{"formula": "Fe4IrAl5", "sg": "P4/mmm", "case": "(110) surface, 4.1 Å film", "xc": "r2SCAN", "net magnetization [Bohr magnetons per atom]": 1.0}
{"formula": "CrMo3C2N2", "sg": "P3m1", "case": "(11-20) surface, 5.6 Å film", "xc": "r2SCAN+rVV10", "net magnetization [Bohr magnetons per atom]": 0.2}
{"formula": "monoclinic europium(II) iodide", "sg": "P2₁/c", "xc": "TM", "net magnetization [Bohr magnetons per atom]": 2.3}
{"formula": "(112̄0) rhombohedral Ru₂Rh₂Co₃ surface", "sg": "R3m", "case": "5.2 Å thick", "xc": "r2SCAN", "remark": "doubtful", "net magnetization [Bohr magnetons per atom]": 1.0}
{"formula": "(100) tetragonal Fe₇Si surface", "sg": "I4/mmm", "case": "9.8 Å thick", "xc": "PBEsol", "net magnetization [Bohr magnetons per atom]": 1.9}
{"formula": "(101) tetragonal copper sulfate surface", "sg": "P4̄2c", "case": "3.9 Å thick", "xc": "r2SCAN", "net magnetization [Bohr magnetons per atom]": 0.2}
{"formula": "(110) tetragonal CrTaC₂ surface", "sg": "P4/mmm", "case": "4.3 Å thick", "xc": "HSE06", "remark": "doubtful", "net magnetization [Bohr magnetons per atom]": 0.7}
{"formula": "(101̄0) hexagonal Sc₃RuCo₂Sn₃ surface", "sg": "P6̄2m", "case": "6.4 Å thick", "xc": "HSE06", "net magnetization [Bohr magnetons per atom]": 0.1}